Calculated properties

| Compound | Symmetry | Case | Functional | Remark | Result |
|---|---|---|---|---|---|
| ScZrN2 | P4/mmm | - | PBEsol | metallic, and in good metals electrons carry most of the heat | charge-carrier thermal conductivity LσT at 300 K calculated with r²SCAN 68.00 W/m·K; average sound velocity vm 6.07 km/s; maximum sound velocity over all directions 9.43 km/s; speed of the slowest acoustic mode in its slowest direction 5.23 km/s; polycrystalline acoustic impedance 53.8 MRayl; Cahill's glass limit of the phonon thermal conductivity at 300 K 1.53 W/m·K |
| LiPbVO4 | Fdd2 | - | r2SCAN | - | magnetic moment 0.00 Bohr magnetons per atom |
| Gd2NiSb4 | P-4m2 | - | r2SCAN+rVV10 | - | minimum plasma frequency over all directions 1.43 eV; largest principal plasma frequency 4.28 eV; root-mean-square Fermi speed ⟨v_F²⟩^(1/2) 5.58 10⁵ m/s; ρ0λ 22.2 10⁻¹⁶ Ω m²; best-axis resistivity scaling figure of merit ρ0 × λ 15.8 10⁻¹⁶ Ω m²; highest ρλ among the transport axes 116.2 10⁻¹⁶ Ω m² |
| CrVO3 | R3c | - | r2SCAN | the magnetic order is undecided | magnetic moment 0.20 Bohr magnetons per atom |
| CuPt2O4 | P42/mmc | - | r2SCAN | - | G 55 GPa; Young's modulus E 151 GPa |
| YMn3B2 | P6/mmm | double counting: fixed, kelvin: 600 | PBEsol+DMFT at 600 K with a fixed double counting | - | spectral weight on magnetic ions normalised to the total at the poorer edge of the DMFT energy gap, assigned 0 if there is no gap or a broad band sets it 0.0 % |
| Be2HBO3F2 | P2 | - | HSE06 | - | atomic volume 10.5 Å3/atom |
| Sr(O2)2 | Immm | - | r2SCAN | - | ρ_calc 3.60 g/cm³; decomposition energy (negative if stable) 159 meV/atom; atomization energy per atom 3.74 eV atom⁻¹; DOS at EF 0.36 per eV per atom |
| Cu2NiO4 | Fd-3m | - | r2SCAN | - | magnetic moment 0.00 Bohr magnetons per atom |
| AgAl3S5 | P1 | - | r2SCANh | - | magnetic moment 0.00 Bohr magnetons per atom |
| ErRh2In | Fm-3m | - | PBE | - | ρ_calc 11.23 g/cm³; decomposition energy (negative if stable) -106 meV/atom; DOS at EF 0.32 per eV per atom |
| SrLaN2 | C2/m | - | r2SCAN | - | ρ_calc 5.32 g/cm³; decomposition energy (negative if stable) 37 meV/atom; atomization energy per atom 4.89 eV atom⁻¹; DOS at EF 0.198 per eV per atom |